Calculated properties

formula	case	functional	smallest Ni-Al spacing around the Ni solute [Å]	smallest Ni-Ir spacing around the Ni solute [Å]	Bader charge of the nickel solute [e]	m_Hirshfeld of the Ni solute [μ_B]	volume of the Voronoi polyhedron around the Ni solute [Å3]
Ir-site Ni at the [11̄0] symmetric tilt Σ3 (111) grain boundary in CsCl-type IrAl	most stable site, one solute atom per 0.62 nm²	r²SCAN	2.39	2.56	-1.19	0.00	13.5